First-principles data

| formula | space group | system | theory | remark | surface energy per unit area [J/m²] |
|---|---|---|---|---|---|
| ordered SnS0.2Se0.8(110) slab | I4/mmm | t_film = 11.8 Å | PBEsol | - | 0.1 |
| FeNi5(010) slab | Cmmm | t_film = 5.2 Å | MEAM (force field) | - | 2.0 |
| W5As4 | I4/m | (110) surface, 20.3 Å film | PET-MAD-S 1.6 (machine-learned potential) | - | 1.1 |
| AlBaMgPd(11-20) slab | R3m | t_film = 4.5 Å | HSE12s | doubtful: it includes the strain energy of another functional's geometry | 0.7 |
| AlLaO6Ru2(110) slab | Pmn21 | t_film = 8.9 Å | MACE-MPA-0 (machine-learned potential) | - | 1.1 |
| PdRuSc2(110) slab | P4/mmm | t_film = 6.8 Å | PBEsol | - | 1.9 |
| ZrAuGa | Pnma | (110) surface, 6.9 Å film | r²SCAN | - | 1.8 |
| Ti8N3O2 | C2/m | (110) surface, 5.0 Å film | r²SCAN | doubtful: it includes the strain energy of another functional's geometry | 2.1 |
| Ir8Nb(100) slab | I4/mmm | t_film = 8.2 Å | TM | doubtful: it includes the strain energy of another functional's geometry | 3.6 |
| HfIrAl2 | Cmcm | (010) surface, 9.6 Å film | r²SCAN | - | 2.0 |
| BaGa2In2(100) slab | I4/mmm | t_film = 7.1 Å | MACE-MPA-0 (machine-learned potential) | - | 0.5 |
| Co2Fe3Pd(110) slab | P4/mmm | t_film = 7.7 Å | HSE06 | doubtful: it includes the strain energy of another functional's geometry | 2.1 |
| AuZn2Zr(110) slab | F-43m | t_film = 9.1 Å | PET-OMat-S (machine-learned potential) | - | 1.1 |
| NaNiO2(010) slab | Pmmn | t_film = 9.0 Å | optB88-vdW | doubtful: it includes the strain energy of another functional's geometry | 0.5 |
| Au12Ge(001) slab | Im-3 | t_film = 11.5 Å | HISS | doubtful: it includes the strain energy of another functional's geometry | 0.9 |
| ordered PbS0.25Se0.75(010) slab | C2/m | t_film = 4.3 Å | PBEsol | - | 0.3 |